Calculated properties

r2SCAN+rVV10 run on Cu cluster with 6 atoms on W(110), most stable horizontal arrangement finished: shortest intracluster Cu–Cu distance = 2.54 Å, shortest adsorbate–W(surface) distance = 2.43 Å, total Bader charge of the cluster = -1.26 e, total Hirshfeld spin moment of the cluster = 0.0 μ_B, cluster–support adhesion energy, E_adh (gas-phase cluster fixed in the adsorbed geometry as reference, positive for binding) = 15.29 eV
HSE06 on r2SCAN geometries run on amorphous InGaZnO4 generated with a cooling rate of 270 K/ps, O atom (bonded to 1 In, 1 Ga and 1 Zn; 3.90 Å from the defect) at interstitial H (charge +1; as a hydroxyl; nearest metals Zn at 2.5 Å, Ga at 2.6 Å, In at 2.6 Å, Zn at 2.9 Å and In at 3.1 Å) (remark: such values missed their lab check; a learned potential made the glass) finished: ¹⁷O quadrupole coupling C_Q (eQV_zz/h) = 5.05 MHz